{"compound": "Ba3H2Cl4", "space_group": "P21/m", "method": "r2SCAN+rVV10", "magnetic moment [μB per atom]": 0.0}
{"compound": "orthorhombic Pb2OF2", "space_group": "Cmme", "method": "r2SCAN", "magnetic moment [μB per atom]": 0.0}
{"compound": "orthorhombic SrIrGe2", "space_group": "Cmcm", "method": "r2SCAN", "density [g/cm³]": 8.29, "decomposition energy (negative if stable) [meV atom⁻¹]": 10, "cohesion energy [eV atom⁻¹]": 4.82, "density of states at the Fermi level [per eV per atom]": 0.43}
{"compound": "tetragonal KIrAs", "space_group": "P4/nmm", "method": "r2SCAN", "magnetic moment [μB per atom]": 0.0}
{"compound": "rhombohedral LiLaPo2", "space_group": "R-3m", "system": "temperature: 300", "method": "PET-MAD, anharmonic (SCPH), on a structure that the potential relaxed and DFT didn't", "static ω_min in the supercell (SCPH, ML potential, T = 300 K) [cm^-1]": 10, "lowest static phonon frequency among unit-cell-doubling modes at 300 K from SCPH using a machine-learning interatomic potential [cm^-1]": 15, "anharmonicity measure σ^A at 300 K (SCPH, MLIP)": 0.40, "SCPH phonon free energy at 300 K using a machine learning interatomic potential [meV atom⁻¹]": -70.5, "temperature above which the structure is dynamically stable by SCPH with a machine-learning interatomic potential [K]": 0.0}
{"compound": "cubic YSn3Te4", "space_group": "Pm-3m", "method": "r2SCAN", "density [g/cm³]": 6.21, "decomposition energy (negative if stable) [meV atom⁻¹]": 155, "cohesion energy [eV atom⁻¹]": 3.41, "density of states at the Fermi level [per eV per atom]": 0.76}
{"compound": "tetragonal TlSeH", "space_group": "P4/nmm", "method": "r2SCAN", "magnetic moment [μB per atom]": 0.0}
{"compound": "triclinic POBr9", "space_group": "P-1", "method": "r2SCAN+D4", "ΔEf [eV atom⁻¹]": -0.4}
{"compound": "NbSnSb", "space_group": "Fmmm", "method": "r2SCAN+rVV10", "V/N [A^3/atom]": 22}
{"compound": "tetragonal Cs2HgI2F2", "space_group": "I4/mmm", "method": "r2SCAN+rVV10", "shear modulus μ [GPa]": 7.4, "modulus of elasticity [GPa]": 19.8}
{"compound": "TiNb2Ge2", "space_group": "Cmmm", "method": "r2SCAN", "density [g/cm³]": 7.65, "decomposition energy (negative if stable) [meV atom⁻¹]": 17, "cohesion energy [eV atom⁻¹]": 5.65, "density of states at the Fermi level [per eV per atom]": 0.32}
{"compound": "monoclinic caesium tetraiodomercurate (Cs2HgI4)", "space_group": "P2_1/m", "method": "HSE06", "calculated energy band gap [eV]": 2.8}
{"compound": "hexagonal strontium carbonate (SrCO3)", "space_group": "P6_3mc", "method": "r2SCAN", "high-frequency dielectric constant ε∞": 2.65, "lowest optical phonon frequency ω_opt(Γ) [cm^-1]": 110, "top of the phonon spectrum at Γ with the LO–TO correction applied [cm^-1]": 1578, "average polar-mode frequency ⟨ω⟩ [cm^-1]": 180}
{"compound": "monoclinic YPI", "space_group": "C2/m", "method": "rev-vdW-DF2", "ΔEf [eV atom⁻¹]": -1.2}
{"compound": "monoclinic TaH3As2O9", "space_group": "C2", "system": "start: r²SCAN", "method": "G₀W₀@r2SCAN", "min. Eg^dir (G0W0, r2SCAN start) [eV]": 6.19, "Eg,dir − Eg (G0W0 on r2SCAN) [eV]": 0.03}
{"compound": "trigonal NaLu2AuO4", "space_group": "P-3m1", "method": "r2SCAN", "V/N [A^3/atom]": 14}